Calculated properties

Formula  Space group  System  Method  Remark  Result  lab value
HfZr₂Rh₃  -  (001) slab, thickness ≈ 15 Å, indices referred to the ordered cell  r2SCAN  -  work function φ 3.91 eV  -
Sc₅As₄Se  I4/m, tetragonal  -  r²SCAN+D3(BJ)-ATM  -  density of states within about 0.2 eV of the Fermi energy 0.211 states/eV per atom  -
Bi2Te3-type diindium tritelluride  -  selenium dopant on an indium site, sublattice concentration 1/14  HSE06  doubtful: it includes the strain energy of another functional's geometry  energy of substitution 1.19 eV  -
LaCuO₃  Ama2, orthorhombic  -  r²SCAN+rVV10  -  ΔEf -2.29 eV atom⁻¹  -
TlCdZrF₇  Cmcm, orthorhombic  neutral thallium antisite on the zirconium site, 40-atom host supercell  LDA  -  cell spin magnetic moment 0.952 Bohr magnetons; largest local spin magnetic moment μ_spin 0.250 Bohr magnetons  -
In₂Sb₄Te₉  Cm, monoclinic  2D slab, 2 monolayers  r²SCAN+D4  doubtful  conduction band minimum below the vacuum level 4.77 eV  -
YPtGa₂Al₄  P4/mmm, tetragonal  -  MGGAC  -  calculated E_gap 0.00 eV  -
In3Al3NP5  P3m1  Ga substituting for Al (site 1 of 3), 1 in 9  PBEsol  -  calculated gap between the highest occupied and lowest unoccupied levels 0.000 eV  -
Pt3Se4Te2  -  Bi substituting for Pt (next to 3 Se and 3 Te) in a sheet, 1 in 9  r2SCAN  -  length of lattice vector a 3.814 Å; b-axis length 19.86 Å; thickness excluding van der Waals radii 3.059 Å; ⟨d⟩ from the doped site to its 6 NNs 2.920 Å; relative change in area per atom 1.016 %  -
polar orthorhombic zirconium oxide  -  -  PBEsol  -  ΔEf -3.51 eV atom⁻¹  ZrO2 (phase not stated): formation enthalpy = -1097 kJ/mol, or -3.79 eV/atom (298 K)
LaNi₃Si₂  P6₃/mmc, hexagonal  (10-10) slab, 10.2 Å thick  PBEsol  -  work function φ 4.45 eV  -
Sr3Pd2Sn3  C2/m  (010) surface, 11.7 Å film  PBEsol  -  surface energy σ 1.06 J/m^2  -
YSc2In3N6  Pmm2  Cd substituting for In (site 1 of 3), 1 in 6  r2SCAN  -  energy of substitution 1.79 eV  -
NbNi₂  I4/mmm, tetragonal  (001) slab, 3.9 Å thick  HSE06  -  calculated E_gap 0.00 eV  -
rhombohedral Ni3Se2  R32  -  r2SCAN  -  density of states within about 0.2 eV of the Fermi energy 0.419 states/eV per atom  -
HfTiGe₂O₈  P2, monoclinic  neutral germanium vacancy (site 2 of 2), vs. pure elements, 24 atoms/cell  MACE-MPA-0 (machine-learned potential)  -  ΔEf 9.90 eV  -
Ca4PtAu  P4/mmm  (101) surface, 16.2 Å film  vdW-DF-C09  -  calculated E_gap 0.00 eV  -
Co₂AgCu  I4/mmm, tetragonal  -  vdW-DF  -  density of states within about 0.2 eV of the Fermi energy 1.124 states/eV per atom; mean carrier speed at the Fermi energy 2.628 10⁵ m/s; spin polarization near the Fermi level -73.43 %; largest local spin magnetic moment μ_spin 1.697 Bohr magnetons  -
Mg₂TiAu₃  P4/mmm, tetragonal  (101) slab, 6.0 Å thick  optB86b-vdW+SOC  doubtful  density of states within about 0.2 eV of the Fermi energy 0.593 states/eV per atom  -
dicopper trioxide  Fdd2, orthorhombic  zinc dopant on a copper site, sublattice concentration 1/12  vdW-DF2  doubtful: a missing or small moment may come from starting with too little spin, or none  cell spin magnetic moment 0.000 Bohr magnetons; largest local spin magnetic moment μ_spin 0.000 Bohr magnetons  -
Ta₇Mo  Cmmm, orthorhombic  -  MS1  -  density of states within about 0.4 eV of the Fermi energy 1.202 states/eV per atom  -
Cr₃GaC₂  P6₃/mmc, hexagonal  neutral chromium vacancy (6-fold site), 48-atom host supercell  PBEsol  -  density of states within about 0.4 eV of the Fermi energy 0.911 states/eV per atom; spin polarization near the Fermi level 12.92 %; cell spin magnetic moment 11.63 Bohr magnetons; largest local spin magnetic moment μ_spin 0.681 Bohr magnetons  -
RuCoSi2  P21  -  PBEsol  -  separation of the closest pair of atoms 2.305 Å  -
CrMnSe₄  -  neutral selenium vacancy (next to 2 Cr and 1 Mn) in a sheet, 36-atom host supercell  HSE06  -  cell spin magnetic moment 32.95 Bohr magnetons; largest local spin magnetic moment μ_spin 3.798 Bohr magnetons  -